## hexagonal Mg4 Pd1 Pt1 Si2 (space group P-6m2)
r²SCAN results
volume-normalized absorption cross section of a small nanosphere in water (400–700 nm): 14 μm²/μm³
volume-normalized absorption cross section of a small nanosphere in water (700–1350 nm): 6.0 μm²/μm³

## Sc4SbSe2S (space group P2/m)
r²SCAN results
elastic constant C11: 142 GPa
elastic constant C12: 46.9 GPa
elastic constant C13: 59.9 GPa
elastic constant C22: 144 GPa
elastic constant C23: 61.1 GPa
elastic constant C33: 138 GPa

## tetragonal Ag1 Pd5 Si1 (space group P4/mmm)
r²SCAN results
L*: 80
color coordinate a*: 0.00
CIE 1976 b* coordinate: 4
C* (CIELAB color): 4

## monoclinic Ba1 Cu2 F8 (space group C2)
r²SCAN results
CBM effective mass: 7.80 m₀

## orthorhombic Au1 Cu4 Ga2 (space group Immm)
r²SCAN results
E_form: -0.09 eV per atom

## triclinic C30H18O6 (space group P-1)
r2SCAN+rVV10 results
CBM effective mass: 5.10 m₀

## cubic Cu3 F12 Li4 Na1 (space group Im-3)
r²SCAN results
density of states at the Fermi level: 0.76 per eV per atom

## orthorhombic Ir5 Rh1 (space group Cmmm)
r²SCAN results
DOS(E_F) (with SOC): 0.88 per eV per atom
cohesive energy including spin-orbit coupling: 6.22 eV per atom